DFT results

compound & space group & case & theory & remark & result \\
\hline
hexagonal Ti$_{2}$Si$_{3}$ & P6$_{3}$/mmc, #194 & Mn$_{Ti}$ center, 1 in 16 & HSE06 & - & density of states within about 0.4 eV of the Fermi level 0.367 states/eV per atom; spin polarisation near the Fermi level 3.66 %; net spin moment of the cell 3.75 μB; largest spin moment on one atom 3.744 μB \\
orthorhombic TaNiTe$_{2}$ & Pmna, #53 & freestanding sheet, 1 layer & HSE06+D3(BJ) & - & density of states within about 0.2 eV of the Fermi level 0.393 states/eV per atom \\
KBiSSe & R3m & (11-20) surface, 6.2 Å film & r²SCAN+rVV10 & - & ionization energy 4.7 eV \\
rhombohedral BaZnCr$_{2}$O$_{8}$ & R$\bar{3}$, #148 & V$_{O}^{0}$ center (2-fold site), 36-atom cell & HSE06 & - & computed widest gap near the Fermi level 2.219 eV; computed gap between filled and empty levels 2.219 eV; net spin moment of the cell 2 μB; largest spin moment on one atom 1.632 μB \\
monoclinic Ti$_{3}$Ta$_{2}$C$_{4}$ & C2/m, #12 & Nb$_{Ta}$ center, 1 in 6 & HSE06 & - & density of states within about 0.4 eV of the Fermi level 0.261 states/eV per atom \\
monoclinic Mg$_{3}$Sc$_{2}$SiO$_{8}$ & Cm, #8 & Mg$_{Sc}^{0}$ center (site 1 of 2), 28-atom cell & LAK & - & net spin moment of the cell 1 μB; largest spin moment on one atom 0.550 μB \\
Cd2ZnS3 & Cc & - & PBEsol & - & volume 23 Å³ per atom \\
monoclinic Li$_{2}$SnGeS$_{4}$ & Cm, #8 & Si$_{Ge}$ center, 1 in 4 & r2SCAN & - & lattice constant a 8.319 Å; lattice constant b 9.166 Å; lattice constant c 5.940 Å; mean distance from the doped site to its 4 nearest neighbours 2.136 Å; change in volume per atom -0.764 % \\
tetragonal ReW$_{2}$Ni$_{12}$ & I4/m, #87 & - & MACE-MPA-0 (machine-learned potential) & - & elastic Debye temperature 437.3 K \\
tetragonal PdFeOTe & P4/nmm, #129 & (101) surface, 3.5 Å film & PBEsol & doubtful: the cells may differ in a second way, such as a distortion that only some of them made, so their differences needn't come from the stated change & mean distance to the nearest neighbour 2.201 Å \\
rhombohedral ScIr$_{2}$Ga$_{4}$ & R$\bar{3}$m, #166 & Sn$_{Ga}$ center (10-fold site), 1 in 16 & r²SCAN+rVV10 & - & density of states within about 0.4 eV of the Fermi level 0.404 states/eV per atom \\
cubic RhNiZn$_{2}$ & Fm$\bar{3}$m, #225 & (110) surface, 8.2 Å film & r²SCAN+rVV10 & - & work function 4.8 eV \\
orthorhombic SnGe$_{7}$ & Imm2, #44 & Ge$_{Sn}^{0}$ center, 32-atom cell, Ge-rich & PET-MAD-S 1.6 (machine-learned potential) & - & formation energy 0.1 eV \\
orthorhombic Ta$_{2}$Ru$_{3}$Co$_{3}$ & Pmm2, #25 & - & PBEsol+DMFT & - & largest lasting moment of a d shell in the paramagnet 0.341 μB; largest instantaneous moment of a d shell 1.523 μB \\
monoclinic GeSeTe & P2$_{1}$/m, #11 & freestanding sheet, 1 layer & optPBE-vdW & - & computed band gap 0.3 eV \\
tetragonal ZrTiPd$_{2}$ & P4/mmm, #123 & (110) surface, 10.8 Å film & HSE06 & doubtful: it includes the strain energy of another functional's geometry & surface energy 1.6 J/m² \\